{"compound": "BBB on the mixed aluminum/iridium-terminated IrAl (110) surface", "method": "r2SCAN+rVV10//rev-vdW-DF2", "remark": "the same calculation in rev-vdW-DF2 missed its lab check", "formation energy (against BH3(g) and H2(g)) [eV]": -2.58}
{"compound": "Sn substituting for Al at the (101)[010] symmetric tilt grain boundary in θ-CuAl2", "system": "solute coverage 4.34 atoms/nm²", "method": "LAK + Landauer transport", "remark": "the same calculation in r2SCAN missed its lab check on pure metals' clean boundaries; a lower structure of the clean boundary exists; may not be converged", "specific resistance added to the clean boundary's [fΩ m²]": 0.093, "specific resistance [fΩ m²]": 0.770, "mean electron reflection probability [%]": 42.4, "Landauer conductance per area [×10¹⁵ S/m²]": 0.5508}
{"compound": "theta-alumina", "system": "H_i–H_i center, charge 0, Cs symmetry, atom: the other of the defect's two H, with 1 H and 2 Al as neighbours", "method": "r²SCAN", "single-atom (Einstein) wavenumber (stiffest axis, with all other atoms held) [cm-1]": 3190, "single-atom (Einstein) wavenumber (middle axis, with all other atoms held) [cm-1]": 1054, "single-atom (Einstein) wavenumber (softest axis, with all other atoms held) [cm-1]": 936}
{"compound": "MoSi2", "space_group": "I4/mmm", "system": "C11b structure, in biaxial tension in (110), equal strains in the plane, free along its normal", "method": "r²SCAN", "biaxial modulus (at small strain) [GPa]": 572}
{"compound": "monoclinic zirconia", "system": "point defect La_Zr, charge +2, spin 3/2, about C1 symmetry, nucleus: La with 7 O at 2.35 to 2.42 Å, part of the defect, 4.33 Å from the atom with the most spin", "method": "HSE", "remark": "a lower, rearranged state exists; the isotropic part lacks core polarization", "principal ¹³⁹La hyperfine value (smallest in size) [MHz]": 45.7, "principal ¹³⁹La hyperfine value (middle in size) [MHz]": 64.4, "principal ¹³⁹La hyperfine value (largest in size) [MHz]": 82.8}
{"compound": "pristine ruthenium (0001) substrate", "system": "N atom (in N2; bonded to N, and to Ru of the surface) of reacted N2O (split into N2 (on Ru) and O (on Ru)), adsorbed at an areal density of 0.99/nm²", "method": "r2SCAN on r2SCAN+rVV10 geometries", "remark": "other products may be lower", "Bader charge of N (ground state) [e]": -0.56, "Bader charge of N (with the core hole, counting its charge) [e]": -0.81, "adsorbate's gain of Bader electrons with the core hole (which overstates the charge transfer)": 0.92}
{"compound": "OH-terminated m-HfO2(-111) (terminal OH: 2.3 nm⁻², bridging OH: 2.3 nm⁻²)", "system": "O atom (in C12H15HfO; bonded to H and Hf, and to Hf of the surface; donating an H bond to O) of the adsorbed product of the step O-Hf(MeCp)2(OMe)* + H2O → O-Hf(MeCp)2(OH)* + MeOH (earlier: Hf(MeCp)2Me(OMe) binds at O-H and loses Me as CH4), adsorbed at an areal density of 0.76/nm²", "method": "PBEsol ΔSCF on r2SCAN+rVV10 geometries", "remark": "its lab check passed, but had no case like this; the product may have lower forms", "core-level O 1s binding energy (from the vacuum level of the adsorbate-free surface, calibrated to one measured line) [eV]": 536.94, "core-level O 1s binding-energy shift (relative to the substrate's own line) [eV]": 1.60}
{"compound": "W_Mo in Mo(110) (site depth 2.1 Å)", "method": "r2SCAN+rVV10 on rescaled rev-vdW-DF2 geometries", "remark": "the same calculation in rev-vdW-DF2 missed its lab check on pure metals", "substitution energy (W taken from solid W, Mo returned to solid Mo) [eV]": 0.01, "segregation energy (from the like site 4.4 Å deep, negative if this site is favored) [eV]": 0.01}